First-principles data

With PBEsol ΔSCF on r2SCAN+rVV10 geometries, we obtain for an F atom (bonded to 3 La of the surface) of reacted ClF3 (split into ClF2 (on La) and F (on La)) on hydroxylated hexagonal La2O3(0001) (10.0 OH/nm²) (adsorption density 0.83 nm⁻²) (remark: not checked against measurements; one of several forms of this termination; the surface is metastable, as it has a lower form; other products may be lower; a little less sure, as it converged slowly) a core-level F 1s binding-energy shift relative to F bonded to Cl in gaseous ClF3, a mean over 3 such atoms of -5.68 eV.
Calculations on COH* → CO* + H* on Si-terminated HfSi(210) (b < c < a) with harmonic transition-state theory on RPBE//rev-vdW-DF2 yield a log10 of the forward rate coefficient in s⁻¹ at 200 °C of 8.3, a log10 of the forward rate coefficient in s⁻¹ at 300 °C of 9.1, a log10 of the forward rate coefficient in s⁻¹ at 400 °C of 9.8 and a log10 kb (s⁻¹ per site, unit coverages) at 300 °C of 1.3.
With PBE0-D3(BJ) on r2SCAN+rVV10 geometries, we obtain for the reaction Ti-O + H2S → Ti-SH + H-O of one molecule with one Ti-O bond in amorphous TiO2 (at one 2.08 Å bond picked for a low transition state and for a low product, with the attacked Ti bonded to 5 O, and the leaving O to 2 Ti at an angle of 143° to the bond) (remark: not checked against measurements; a learned potential made the glass; other bonds change too; the search is unsure in glasses with a metal; includes a lasting rearrangement of the glass) a pre-reactive complex energy relative to the separated reactants (free molecule and empty glass) of 0.17 eV.
Calculations on the reaction Sc(MeCp)3* → Sc(cyclo[C(CH2)CHCHCHCH])(MeCp)2* + H* on Al/Sc-terminated Al3Sc(111) precovered with 3.4 C2H5 per nm² (2.03 nm² cell) with rev-vdW-DF2 (remark: the surface itself rearranges; the layer rearranges into a higher form than its reference, and a lower one may exist) yield a carbon-hydrogen distance in the activated complex (bond being broken) of 1.69 Å, an imaginary frequency of the transition state (magnitude, rigid slab) of 1035 cm^-1, a net atomic Bader charges summed over the adsorbate in the transition state of -1.04 e and an E_ZPE(TS) − E_ZPE(IS) of -0.18 eV.
Calculations on the reaction Rh(acac)3(g) + 3/2 chd(g) → Rh(s) + 3 Hacac(g) + 3/2 C6H6(g) (Hacac: acetylacetone (enol), acac: acetylacetonate, chd: 1,3-cyclohexadiene) with ωB97M-V with measured sublimation enthalpies (remark: this method missed its lab check) yield an enthalpy change of the reaction at 298 K of -1.55 eV.
With DFT-r2SCAN, we obtain for interstitial Na at the perfect screw dislocation in Ge in Fd-3m (Burgers vector 1/2⟨110⟩, line along ⟨110⟩, core structure: glide set, reconstructed with a double period, one defect per 16.1 Å of line) a nearest-neighbor distance of Na in bulk, q = +1 of 2.61 Å and a Löwdin charge of Na in the bulk, charge state +1 of 0.76 e.
With r2SCAN + T-matrix and Boltzmann transport, we obtain for interstitial Cu in alpha-Ga2O3 in R-3c (charge +1, no free-carrier scattering, averaged over directions) (remark: this method missed its lab check on dopants that give free carriers; the defect's scattering is probably a little low; rough, as an atom is too loosely held to be harmonic) a defect concentration at which κ_latt(300 K) is 10% below its defect-free value of 4.6e+19 cm⁻³ and a defect concentration at which κ_latt(300 K) is 50% below its defect-free value of 8.2e+20 cm⁻³.
With LAK on r2SCAN geometries, we obtain for an O atom (bonded to 1 Ga and 2 Zn; 2.10 Å from the defect) at an O vacancy with one H 3.6 Å away (charge -1; as H on metal; the missing O was bonded to 2 Ga and 1 Zn; the metals nearest to the vacant site are Ga at 1.5 Å, Ga at 1.6 Å, Zn at 2.1 Å, Ga at 3.2 Å and Ga at 3.2 Å) in amorphous GaZnO_x (Ga/Zn = 2/1) (remark: such values missed their lab check; a learned potential made the glass; metals trap two of the electrons; includes a lasting rearrangement of the glass) an electric quadrupole coupling constant C_Q of the O-17 nucleus of 4.06 MHz.
With DD-PBE0 on HSE06 geometries, we obtain for the lanthanum-yttrium pair (La_Al–Y_Al) in alpha-Al2O3 in R-3c, #167 (charge +1, spin 1/2, about C1 symmetry, nucleus: Al with 6 O at 1.79 to 2.01 Å, 1.97 Å from the atom with the most spin) a ²⁷Al CQ of 4.33 MHz and a spin-up minus spin-down electron count in the atom's Voronoi cell of -0.008 electrons.
With DFT-r2SCAN, we obtain for an ordered alloy with Nb substituting for 1 of 16 Ru atoms in Ru in P6_3/mmc, #194 (P-6m2 Ru15Nb cell, zero net charge, [0001] tensile loading, transverse and shear stresses relaxed) (remark: not checked against measurements; earlier instabilities weren't tested; the pure host has one before its peak) an ideal strength in tension (first peak of the true stress vs. strain curve) of 39.4 GPa, an engineering strain corresponding to the ideal tensile strength of 11.1 % and a relative change in theoretical tensile strength σth vs. the pure host of -13.3 %.
With RPBE on r2SCAN+rVV10 geometries, we obtain for a short-circuited TiN(111)/ZrO2(001)/TiN(111) capacitor with a polar Pca2_1 film and Ti-terminated electrodes (8 cation planes thick, rock-salt TiN strained to fit the film, abrupt single-domain model, polarization counted from cubic fluorite, with 1/2 O removed and 1/2 F added for each outermost cation at its top interface, polarized toward the top interface) (remark: not checked against measurements; a band edge is near the Fermi level in r2SCAN+rVV10, so carriers may spill into the film in the reference capacitor; electrons in the film probably pin an interface's barrier in the reference capacitor) a change in electron barrier height at the top interface relative to the stoichiometric interface of 0.39 eV.
With DFT-r2SCAN, we obtain for iron at the zirconium position (Fe_Zr) in m-ZrO2 (net spin moment: 5 μB for charge -1, 4 μB for charge -2) (remark: such energies were too low in their lab check) an Eem for electron capture at q = -1 (vertical, if radiative) of 0.34 eV and a Franck-Condon photoionization energy for electron release from charge -2 of 1.90 eV.
Calculations on the reaction Sc(OAc)3(g) + e⁻ → Sc(OAc)2⁺(g) + OAc⁻(g) + e⁻ with r2SCAN-D4//ωB97X-D3(BJ) (remark: not checked against measurements) yield a reaction threshold energy from thermochemistry at 0 K of 8.09 eV.
With DFT-r2SCAN, we obtain for vacancy-mediated migration of tantalum in NbB2 (niobium boride) in P6/mmm, #191 (substitutional on the Nb site, paired with V_Nb) (remark: not checked against measurements; the ideal crystal is unstable in this method) a vacancy–solute binding energy, positive for attraction of 0.06 eV.
With LAK on r2SCAN geometries, we obtain for Ge_N-doped cubic BN (F-43m) at 3.12% N-site occupancy (2.7×10^21 cm^-3) (non-SOC calculation, ordered array of charge-neutral dopants, undoped r2SCAN cell parameters, dopant point group 3m) (remark: not checked against measurements; another form is close in energy, and other methods may prefer it) a shift on doping of the fourth-lowest level into which the valence band edge splits (majority spin) of 1.825 eV and a spectral weight of the fourth-lowest level into which the valence band edge splits (majority spin) of 15 %.
With DFT-r2SCAN, we obtain for (001) cleavage with Re replacing Mo atoms at the fracture plane in MoSi2 (molybdenum silicide) in I4/mmm, #139 (C11b structure, 2.44 Re per nm² or 1 per 4 primitive cells of the plane, neutral cell, cut between atomic planes 1.33 Å apart, with Si outermost on both sides, with Re in the crystal before cleaving) a q_Bader(Re) of -0.76 e, a nearest Re–Si separation of 2.609 Å and an expansion perpendicular to the sheet of -0.04 Å.
Calculations on Cd-doped AlAs (F-43m, 3.4×10²⁰ cm⁻³, 1.56% of Al sites substituted) (periodic neutral impurities, r2SCAN lattice of the undoped host, spin-orbit coupling neglected) with DFT-r2SCAN (remark: not checked against measurements; its carriers are neither clearly free nor bound) yield a valence-band velocity renormalisation factor relative to the pristine band, unfolded, at one hole per dopant of 0.83, a Bloch spectral weight retained by the unfolded valence band at the level corresponding to one hole per dopant of 64 %, an atom-projected Cd fraction of the valence band at EF for a hole density equal to the dopant density of 5.8 % and a valence-band character on the replaced host atom in the undoped crystal at the one-hole-per-dopant Fermi level of 0.3 %.
With rev-vdW-DF2, we obtain for the reaction Rh(CH2CHCH2)* → Rh* + CH2CHCH2* on Si-terminated MnP-type RhSi(011) (axes b < a < c) precovered with 15.2 Si per nm² (surface cell area 1.58 nm²) (remark: this method puts whole depositions too far uphill) a reaction energy for separately adsorbed reactants and products of -0.11 eV.
With r2SCAN on r2SCAN+rVV10 geometries, we obtain for one He atom in a-CaMgSi2O6 (deepest energy well in a single cell, centered 2.9 Å from the closest atom of the undisturbed matrix, with a closest contact of 2.91 Å between He and O) (remark: not checked against measurements; a learned potential made the glass) an incorporation energy relative to the isolated gas species (negative if bound) of 0.00 eV.
Calculations on the 2H⁺/2e⁻ reduction of [GeF2(OH)3]⁻ to [GeF2(OH)]⁻ and 2 H2O in water with PBE0-D3(BJ)/SMD//B3LYP-D4 with no outer waters (remark: the same calculation in ωB97M-V/SMD missed its lab check; the method's mean absolute error on like measurements is 0.38 V) yield a standard half-cell reduction potential versus SHE of -0.13 V.
Calculations on the reaction O-Zr(NMe2)3* + H2S → O-Zr(NMe2)2(SH)* + HNMe2 (co-reactant's ligand exchange; following O-H* + Zr(NMe2)4 → O-Zr(NMe2)3* + HNMe2; the grafted Zr is bonded to one O and one OH of the surface) on (101)-oriented alpha-cristobalite SiO2 with a silanol number of 4.9 OH/nm2 (all single silanols) (1.63 nm² supercell) with transition-state theory on HSE06-D3(BJ)//r2SCAN+rVV10 (remark: r2SCAN+rVV10 missed its lab check on barriers; the products lie above the transition state; the starting surface has a lower form) yield a log10 of the reaction rate per free site (s⁻¹) from the gas phase at 1 Torr and 100 °C of 4.6, a log10 of the reaction rate per free site (s⁻¹) from the gas phase at 1 Torr and 200 °C of 4.0, a log10 of the reaction rate per free site (s⁻¹) from the gas phase at 1 Torr and 300 °C of 3.6, a log10 of the reaction rate per free site (s⁻¹) from the gas phase at 1 Torr and 400 °C of 3.4, a log10 of the first-order rate constant in s⁻¹ for barrier crossing from the adsorbed state at 100 °C of 8.8 and a log10 of the first-order rate constant in s⁻¹ for barrier crossing from the adsorbed state at 200 °C of 9.5.
Calculations on the fluorine-zirconium pair (F_O–Zr_Y) in C-type Y2O3 (ground-state configuration in each charge state) with DD-r2SCAN (remark: not checked against measurements) yield a minimum principal component of the elastic dipole tensor for q = 0 (positive = expansive) of -3.0 eV, a second-largest principal component of the elastic dipole tensor for charge state 0 (positive if the defect expands the lattice) of 1.2 eV and a maximum eigenvalue of the elastic dipole tensor Pij for q = 0 (positive = expansive) of 3.3 eV.
Calculations on an O atom (bonded to 1 In and 2 Ga; 3.84 Å from the defect) (the higher in shift of 2 such) at an O vacancy (charge +2; the missing O was bonded to 1 In and 2 Ga; nearest metals Ga at 2.0 Å, Ga at 2.1 Å, In at 2.2 Å, Ga at 3.3 Å and Ga at 3.5 Å) in amorphous InGaO_x (In/Ga = 1/2) with DFT-r2SCAN (remark: not checked against measurements; a learned potential made the glass; without the cell's charged background, about 0.2 eV higher per unit of positive charge; with the core hole its sign may differ) yield an initial-state O 1s binding energy relative to the average for oxygen in the defect-free film of 0.45 eV and an initial-state oxygen 1s core-electron binding energy minus that of the same atom without the defect of 0.10 eV.
Calculations on Ta in place of Ru at the RuAl(110) / TiN(111) (Ti-terminated) coincidence interface (interfacial solute density of one atom per 1.64 nm², 13:21 surface cells in coincidence at 11.3°, TiN side strained by 1.7% and -1.2%) with DFT-r2SCAN (remark: this method missed its lab check; an idealized interface, with no sites tried inside the TiN; the conductor would break within itself first) yield a Δ(2γ_int) per solute atom in the Rice-Wang model, solute on the RuAl fracture surface (negative = embrittling) of -1.13 eV and a ΔW_sep/A, solute on the RuAl fracture surface of -0.11 J/m^2.
Calculations on the recoil ejection of HfF from the surface of (-111) surface of monoclinic HfO2, originally clean, then F-substituted (O replaced by 2 F, 3.1 per nm²) (outward-normal kick to the whole HfF group incl. shared ligands, 4 Hf-O, 2 Hf-F and 1 F-Hf bonds to the surface, Hf 1.78 Å below the highest atom, 1.31 nm² cell, 0 K) with PBEsol on r2SCAN geometries (remark: not checked against measurements) yield an energy required to fully detach neutral HfF without re-optimisation of either fragment of 21.47 eV.
With ωB97M(2) with measured sublimation enthalpies, we obtain for the reaction Cu(hfac)(cod)(g) + 3/8 Si2H6(g) → Cu(s) + 3/4 SiH3OC(CF3)(CHC(CF3)(O))(g) + 5/8 cyclo[CH2CHCHCH2CHCHCHCH](g) + 3/8 cyclo[CHCHCHCHCHCHCHCH](g) + 3/8 C2H4(g) + 1/2 CO(g) + 3/2 HF(g) (cod: 1,5-cyclooctadiene, hfac: hexafluoroacetylacetonate) (remark: the same calculation in ωB97M-V missed its lab check) an enthalpy change of the reaction at 298 K of 1.22 eV.
With HSE06 on r2SCAN geometries, we obtain for c-Ge (Fd-3m) containing 1.4×10²¹ V atoms per cm³ on lattice sites (3.12 at.%) (neutral dopants in a periodic supercell, undoped r2SCAN lattice parameters, without SOC, CBM taken at L) (remark: not checked against measurements; unreliable, as the coarse k-mesh may polarize the carriers falsely) a supercell magnetic moment per dopant atom of 3 μ_B, a spin magnetic moment at the V site of 2.37 μ_B and a spin magnetic moment on the atoms coordinating V of -0.02 μ_B.
Calculations on a Si dangling bond (backed by three C) with added SH near the interface of Al2O3 on 4H-SiC(0001) (0.9 Å deep in 4H-SiC, interface 1, Si-face (0001) 4H-SiC/Al2O3) with DFT-r2SCAN (remark: one site in one model; a metastable level in HSE06; a lower structure may be missing; the passivant also bonds to other atoms; the passivant doesn't stay bonded at the defect; the defect moves or rebonds away from this site; its depth differs with its charge; the same calculation in HSE06 missed its lab check) yield a defect level (+2/+1) above EV of 4H-SiC of 0.12 eV.
With DFT-r2SCAN, we obtain for a Ga atom (with a share of the trapped electrons; neighbours O at 1.82, 1.85 and 1.88 Å; nearest metal In at 2.69 Å; 4.02 Å from the defect) at interstitial H (charge -1; as a hydroxyl; nearest metals In at 2.6 Å, In at 2.6 Å, In at 2.8 Å, In at 2.9 Å and Zn at 2.9 Å) in amorphous phase of In-Ga-Zn-O with 10:1:1 cation stoichiometry (remark: such values missed their lab check; a learned potential made the glass; metals trap two of the electrons, and in HSE06 such forms are almost never as stable as charge +1; includes a lasting rearrangement of the glass) a C_Q (e²qQ/h) of ⁷¹Ga of 15.4 MHz and an asymmetry ηQ of the quadrupole coupling tensor of 0.29.
With RPBE//rev-vdW-DF2, we obtain for the reaction Mo(CH2CHCH2)Cp(CO)2* → Mo(CH2CHCH)Cp(CO)2* + H* on Mo(110) precovered with 4.6 NH per nm² (surface cell area 1.75 nm²) (remark: the barrier may be too high, as the path starts above the reactants' lowest state) an activation energy (Ea) relative to the adsorbed reactant state of 1.11 eV, an apparent activation barrier, referenced to the gas-phase reactant of -0.64 eV and a TS energy shift, covered minus clean surface, gas-referenced of 0.83 eV.
With DD-PBE0 on HSE06 geometries, we obtain for Au on Si's site next to Sb on Si's site in diamond cubic Si in Fd-3m (charge 0, spin 1, about C3v symmetry, nucleus: Si with 3 Si at 2.33 to 2.35 Å and 1 Sb at 2.53 Å, 4.17 Å from the atom with the most spin, mean of 3 alike) (remark: the ground state is unsure) a spin-up minus spin-down electron count in the atom's Voronoi cell of 0.016 electrons.
With PBEsol on HSE06 geometries, we obtain for the carbon-vacancy pair (C_N–v_B) in h-BN (at the measured lattice, charge -1, spin 1/2, about C1 symmetry, nucleus: N with 3 B at 1.42 to 1.63 Å, part of the defect, 2.82 Å from the atom with the most spin) (remark: a lower, rearranged state exists) an isotropic ¹⁴N hfcc of 0.13 MHz, a ¹⁴N anisotropic hyperfine constant b (A∥ = a + 2b) of 0.39 MHz, a ¹⁴N nuclear quadrupole coupling constant of -2.45 MHz and a spin-up minus spin-down electron count in the atom's Voronoi cell of 0.005 electrons.